Calculated properties

Within LAK with a full core hole on r²SCAN geometries, an O atom (neighbours Ga at 1.80 Å (which has 4 O), Zn at 1.89 Å (4 O), Zn at 1.98 Å (4 O)) in amorphous Ga-Zn oxide (Ga:Zn = 1:5) (defect-free, quenched sample 3, 1 eV broadening, energy scale calibrated to ZnO's measured peak) (remark: not checked against measurements; a learned potential made the glass) is found to have a peak cross-section of the O K-edge absorption (1st of 2 peaks) of 1.15 Mb and a peak cross-section of the O K-edge absorption (2nd of 2 peaks) of 0.42 Mb. Within DFT-PBEsol, layered hexagonal (held flat) Zn0.67Mg0.33O with Sc on 4.17% of the cation sites and compensating vacancies on 2.08% of the cation sites (stress-free, one quasi-random Zn29Mg16Sc2O48 cell) (remark: not checked against measurements) is found to have a lattice constant a of 3.456 Å and a lattice constant c of 4.354 Å. A Re dopant on a Si site in alpha-quartz O2Si in P3_221, no. 154 (charge 0, spin 1/2, about C2 symmetry, nucleus: Re with 4 O at 1.86 to 1.89 Å, part of the defect and with the most spin) was studied in r²SCAN on HSE06 geometries, where its net spin on the atom (in its Voronoi cell) equals 0.724 electrons. Within DFT-PBEsol, the band of the O-H stretch of hydrogen-bonded OH bonded to two Al (the higher in wavenumber of 2 such; one mode per cell) at the reacting site after the step O-H* + (O)2MoF4* → (O)3MoF3* + HF (earlier: MoF6 binds at O-H and loses F as HF, then the grafted group loses F as HF to another O-H) on hydroxylated (0001) surface of α-Al2O3 at a bridging OH coverage of 15.3 nm⁻² (1.4 nm² surface cell) (remark: such values missed their lab check in r2SCAN+rVV10; the product may have lower forms) is found to have a harmonic wavenumber of 3434 cm-1. A C atom (in C6O5W; bonded to O and W, and to N of the surface) of reacted W(CO)6 (split into C6O5W (on Al and N) and O (on Al)) on clean AlN(10-10) (adsorbate coverage of 1.08 per nm²) was studied in PBEsol ΔSCF on r²SCAN+rVV10 geometries (remark: its lab check passed, but had no case like this; other products may be lower; less sure, as electrons probably drifted into a level that the hole pulls down), where its core-level C 1s binding energy (from the vacuum level of the adsorbate-free surface, calibrated to one measured line) equals 291.74 eV. Within binary-encounter-Bethe (BEB) theory on G0W0 levels//ωB97X-D3(BJ), gaseous Al(NCO)3 (name: tris(isocyanato)aluminium) (remark: not checked against measurements) is found to have an electron energy at the peak of the ionization cross section of 90 eV. Within r²SCAN ΔSCF on r²SCAN+rVV10 geometries, a Hf atom (bonded to 4 Cl, and to 2 Ge of the surface) of intact adsorbed HfCl4 on uncovered (100) face of Si0.5Ge0.5, reconstructed into asymmetric dimers with primitive (2×2) periodicity (adsorbate coverage of 0.82 per nm²) (remark: not checked against measurements; one random arrangement of the alloy; less sure, as electrons probably drifted into a level that the hole pulls down; less sure for a transition metal in a compound) is found to have a core-level Hf 4f7/2 binding-energy shift (relative to Hf bonded to 4 Cl in gaseous HfCl4) of -2.16 eV and a final-state (screening) part of the Hf 4f7/2 shift (relative to Hf bonded to 4 Cl in gaseous HfCl4) of -2.47 eV. Within TASK, an O vacancy with added S near the interface of amorphous HfO2 on amorphous SiO2 (0.3 Å into the amorphous HfO2 from interface 1) (remark: one site in one model; a metastable level in HSE06; the glass itself may hold the carrier; the passivant doesn't stay bonded at the defect; includes a wider rearrangement of the stack; an unsure charge correction; the same calculation in HSE06 missed its lab check) is found to have a transition level above valence band of amorphous HfO2 (+5/+4) of 0.60 eV. the reaction Sc(Me-amd)2* → Sc(Me-amd)* + Me-amd* on Sc/Si-terminated ScSi(010) (axes c < a < b) (Me-amd: N,N'-dimethylacetamidinate) was studied in optB88-vdW//rev-vdW-DF2 (remark: the same calculation in rev-vdW-DF2 missed its lab check; the saddle has no imaginary mode on a rigid slab; the barrier may be too low, as DFT didn't follow the whole path; the saddle is mainly another motion than the bond's breaking), where its activation barrier from the adsorbed reactant equals 2.53 eV. A Si atom (bonded to 3 O at 1.61 to 1.66 Å and 1 Si at 2.27 Å; 2.6 Å from the defect's centre; 1.6 Å into the amorphous SiO2 from the interface) at an O vacancy (charge 0; 0.6 Å into the amorphous SiO2 from the interface) in a stack of orthorhombic Hf0.5Zr0.5O2(100) on amorphous SiO2 was studied in r²SCAN ΔSCF on HSE06 geometries (remark: atoms' shifts narrowly missed their lab check; one small model of the interface; the alloy is an ordered stand-in; includes a wider rearrangement of the stack; the frozen core made Si's shifts 12% too large in test molecules), where its core-level Si 2p binding-energy shift (relative to the same atom without the defect) equals -1.08 eV. A surface O atom (bonded to 2 Ti, and to Mo of the adsorbate; 0.9 Å below the adsorbate-free surface's top heavy atom) beside intact adsorbed MoO2Cl2 on anatase TiO2(001) hydroxylated to 4.7 terminal OH groups/nm² (adsorbate coverage of 0.78 per nm²) was studied in PBEsol ΔSCF on r²SCAN+rVV10 geometries (remark: its lab check passed, but had no case like this; the real surface's full reconstruction is left out), where its core-level O 1s binding energy (from the vacuum level of the adsorbate-free surface, calibrated to one measured line) equals 536.50 eV and its core-level O 1s binding-energy shift (relative to the substrate's own line) equals 0.81 eV. Within rev-vdW-DF2//r²SCAN+rVV10, the removal of one surface atom as CH4(g) on 4H-SiC(0001) with one H on each top Si atom, after adsorbing 12.2 H per nm² (0.98 nm² supercell) (remark: not checked against measurements; a rebuilt layer, which a real surface needn't reach; an upper bound; on the hexagonally stacked one of this polytype's two terraces) is found to have a removal energy (at the easiest site found, with any ligands taken from the surface) of 1.61 eV. Within r²SCAN on HSE06 geometries, the complex formed by a F dopant on an O site and a Mg vacancy in rock-salt MgO (+2 charge state, S = 3/2, near-C2v symmetry) (remark: HSE06, which gave the structure, may spread the hole too far) is found to have a net spin on all the F atoms of 0.00 electrons, a net spin on all the Mg atoms of -0.07 electrons and a net spin on all the O atoms of 3.07 electrons. Within LAK on r²SCAN geometries, an O atom (bonded to 2 In and 1 Ga; 2.96 Å from the defect) at an O vacancy holding two H (charge +2; as one H on metal and a hydroxyl; the missing O was bonded to 2 In and 1 Ga; nearest metals Ga at 1.9 Å, In at 2.2 Å, In at 2.2 Å, In at 3.4 Å and In at 3.7 Å) in amorphous oxide of In and Ga in the atomic ratio 2:1 (remark: such values missed their lab check; a learned potential made the glass) is found to have a quadrupole coupling C_Q of ¹⁷O of 4.30 MHz. Within r²SCAN+rVV10, a Ta dopant on an Al site in ordered AlSb0.5As0.5 in P-4m2, no. 115 (ordered phase of the alloy) is found to have a distance from the Ta atom to its nearest neighbour, As (charge +2) of 2.51 Å, a displacement of the Ta atom from the lattice site (charge +2) of 0.09 Å, a distance from the Ta atom to its nearest neighbour, As (charge +1) of 2.53 Å, a displacement of the Ta atom from the lattice site (charge +1) of 0.19 Å, a distance from the Ta atom to its nearest neighbour, As (charge 0) of 2.57 Å and a displacement of the Ta atom from the lattice site (charge 0) of 0.10 Å. Within hybrid DFT (HSE06), a F dopant on an O site in sinoite (N2OSi2) (net spin moment: 1 μB for charge 0, 0 μB for charge -1, metastable defect configuration for charge 0) (remark: one charge is never the lowest (negative U); it has rearranged away from the named sites) is found to have a transition level above valence band (0/-1) of 2.99 eV and a transition level below conduction band (0/-1) of 3.61 eV. the gas-phase oxidative addition Ru(acac)2(CO) + N2H4 → Ru(acac)2(NH2)2(CO) (acac: acetylacetonate) was studied in ωB97X-D3(BJ) (remark: spin-contaminated), where its transition-state entropy at 298 K and 1 bar (relative to the separated reactants, singlet path, step 1 of 2) equals -172.1 J/(mol K) and its zero-point contribution to the transition-state enthalpy (relative to the separated reactants, singlet path, step 1 of 2) equals 5.1 kJ/mol. a free-standing (-111) film of 6 cation layers cut from monoclinic (P21/c) ZrO2 (bare, doped with 1 Mg for Zr and 1 O vacancy per 44 Å² cell, dopants in the outermost cation layer) was studied in r²SCAN+rVV10 (remark: not checked against measurements), where its mean change on doping in the bond vectors of cation layer 1 (counted from the face near the dopants) equals 0.45 Å, its mean change on doping in the bond vectors of cation layer 2 (counted from the face near the dopants) equals 0.10 Å, its mean change on doping in the bond vectors of cation layer 3 (counted from the face near the dopants) equals 0.04 Å, its mean change on doping in the bond vectors of cation layer 4 (counted from the face near the dopants) equals 0.02 Å, its mean change on doping in the bond vectors of cation layer 5 (counted from the face near the dopants) equals 0.01 Å and its mean change on doping in the bond vectors of cation layer 6 (counted from the face near the dopants) equals 0.01 Å. The complex formed by a Sn dopant on a Hf site and Cu in an interstitial position in monoclinic HfO2 in P2_1/c, no. 14 (lowest formation energy configuration for each q) was studied in hybrid DFT (HSE06) (remark: not checked against measurements), where its lowest principal value of the elastic dipole (positive if it expands the crystal) (charge -1, Fermi level at the valence band top) equals 20.2 eV, its middle principal value of the elastic dipole (positive if it expands the crystal) (charge -1, Fermi level at the valence band top) equals 27.1 eV and its highest principal value of the elastic dipole (positive if it expands the crystal) (charge -1, Fermi level at the valence band top) equals 28.2 eV. Within ωB97M-V with measured sublimation enthalpies and rev-vdW-DF2's formation energy of the solid, the reaction 7 Al(CH3CH(CH2)CH3)3(g) + 2 Ni(acac)2(g) → Ni2Al3(s) + 4 Al(CH3CH(CH2)CH3)2(acac)(g) + 13 CH3C(CH2)CH3(g) + 13/2 H2(g) (acac: acetylacetonate) (remark: this method missed its lab check) is found to have a reaction enthalpy at 298 K of -3.99 eV. Interstitial Sn diffusion in zinc-blende AlAs in F-43m, no. 216 (path: the lowest for long-range travel, charge +2) was studied in DFT (r2SCAN) (remark: a rival form or path lies close; not checked against measurements), where its migration volume (positive if pressure raises the barrier) equals 0.0 Å³, its slope of the migration barrier with tensile biaxial strain in the (001) plane (minimum over orientations) equals -21 meV/%, its slope of the migration barrier with tensile biaxial strain in the (001) plane (maximum over orientations) equals 42 meV/%, its slope of the migration barrier with tensile strain under uniaxial stress along [110] (minimum over orientations) equals -67 meV/% and its slope of the migration barrier with tensile strain under uniaxial stress along [110] (maximum over orientations) equals 46 meV/%. the breaking of the Ga-O bond by H3PO4(aq) in gallium silicate modeled as the cluster Ga(OH)2(H2O)-OSi(OH)3 (3 additional explicit water molecules, 1 M etchant, pathway in which the metal first binds the incoming group) was studied in ωB97M-V/SMD//B3LYP-D4 (remark: this method missed its lab check; includes the metal's uptake of water; the metal may hold too few waters; forms with a further bridge, which can be much lower, were left out), where its electronic energy of the reactant complex relative to the separated reactants equals -110.2 kJ/mol, its electronic energy of the first transition state relative to the separated reactants (Ga-O forms and H transfer) equals -73.4 kJ/mol, its electronic energy of the first intermediate relative to the separated reactants (with the bond whole and a new group other than water on the metal) equals -88.1 kJ/mol, its electronic energy of the second transition state relative to the separated reactants (H transfer) equals -74.2 kJ/mol, its electronic energy of the second intermediate relative to the separated reactants (with the bond whole and a new group other than water on the metal) equals -135.1 kJ/mol and its electronic energy of the third transition state relative to the separated reactants (H transfer) equals -110.6 kJ/mol. gaseous MoCl5(thf)⁺ (singlet, cation of: pentachloro(tetrahydrofuran)molybdenum) was studied in PBE0-D3(BJ)//ωB97X-D3(BJ), where its electronic energy of the triplet relative to the singlet equals 0.68 eV. Within r²SCAN on HSE06 geometries, the complex formed by a N dopant on an O site and an Y vacancy in bixbyite O3Y2 (charge +1, spin 1/2, on the Y site with 6 O at a mean 2.28 Å, about C1 symmetry, nucleus: O with 4 Y at 2.27 to 2.33 Å, 3.84 Å from the atom with the most spin, mean of 2 alike) is found to have a quadrupole coupling eQVzz/h of ¹⁷O of -0.91 MHz and a net spin on the atom (in its Voronoi cell) of 0.007 electrons. Within PBEsol on r²SCAN geometries, an extra Sr atom in amorphous sp²-bonded BN (εF = Eg/2, referenced to the VBM) (remark: not checked against measurements; the glass is a bond-switching model) is found to have a most stable charge state of 2 e. Within harmonic transition-state theory on r²SCAN+rVV10//rev-vdW-DF2, the elementary step HCHO* → CH2* + O* on CH2CHCHCH2-covered Ru(0001) with 2.0 preadsorbed CH2CHCHCH2 per nm² (supercell area of 1.02 nm²) (remark: the same calculation in rev-vdW-DF2 missed its lab check on clean surfaces' barriers; any barrier to entering the layer is left out) is found to have a log10 of the reaction probability per collision from the gas (300 °C, if the layer doesn't block it) of 0.0. a near-interface Si vacancy in SiO2/Si0.75Ge0.25(001) with the Si0.75Ge0.25 strained to match Si (3.5 Å from interface 1 on the Si0.75Ge0.25 side, at a site with 1 Ge and 3 Si nearest neighbours) was studied in hybrid DFT (HSE06) (remark: one site in one model; this method missed its lab check), where its isotropic Si-29 hyperfine coupling of the atom with the most spin (charge state -1) equals -479.8 MHz. dissociation of MoO2(acac)2* into MoO(acac)2* and O* on Mo(110) predosed with 11.4 Si per nm² (1.75 nm² cell, acac: acetylacetonate) was studied in harmonic transition-state theory on rev-vdW-DF2 (remark: this method missed its lab check on clean surfaces' barriers; the surface itself rearranges; only an estimate, as no saddle converged; may be too fast, as any rise to the separated fragments isn't counted), where its log10 of the forward rate constant in s⁻¹ (200 °C) equals -1.4, its log10 of the forward rate constant in s⁻¹ (300 °C) equals 1.0, its log10 of the forward rate constant in s⁻¹ (400 °C) equals 2.7 and its log10 of the reaction probability per collision from the gas (300 °C) equals 0.0. An N atom (bonded to 2 C and Ta, and to Si of the surface; N-C 1.49 to 1.50 Å, N-Ta 2.25 Å, N-surface Si 1.87 Å) of intact adsorbed Ta(NMe2)5 on bare β-Si3N4 (0001) surface (adsorbate coverage of 0.67 per nm²) was studied in PBEsol ΔSCF on r²SCAN+rVV10 geometries (remark: not checked against measurements; the surface is metastable, as it has a lower form; at best metastable, as a reacted form is lower), where its core-level N 1s binding-energy shift (relative to N bonded to 2 C and Ta in gaseous Ta(NMe2)5, a mean over 5 such atoms) equals 2.43 eV. Within RPBE//r²SCAN+rVV10, the reaction Si(OEt)4 → Si(OEt)3* + OEt* (dissociative adsorption) on bare Si(100), with buckled dimers (p(2×2)) (1.18 nm² cell) (remark: r2SCAN+rVV10 missed its lab check on barriers) is found to have an activation barrier (from the adsorbed state) of 0.10 eV, a transition-state energy (relative to the separated reactants) of 0.32 eV, a reverse barrier of 0.97 eV and an overall barrier (largest rise from any state to a later one) of 0.32 eV. An ordered alloy with C on 1 of 16 Ge sites in Ge in Fd-3m (neutral Ge15C cell of symmetry F-43m, in shear on (111) along [11-2], other stresses relaxed) was studied in DFT (r2SCAN), where its true shear stress (at 1.4% shear strain) equals 0.61 GPa, its true shear stress (at 3.5% shear strain) equals 1.52 GPa, its true shear stress (at 7% shear strain) equals 2.91 GPa, its true shear stress (at 10.5% shear strain) equals 4.05 GPa, its true shear stress (at 14% shear strain) equals 4.95 GPa and its true shear stress (at 17.5% shear strain) equals 5.54 GPa. Within HSE06 (relaxed in HSE06), interstitial H in amorphous In-Sn oxide (In:Sn = 5:1) (remark: a learned potential made the glass; not checked against measurements) is found to have a standard deviation over sites of the lowest single-hop barrier (charge +1, the proton moves to another O) of 0.17 eV.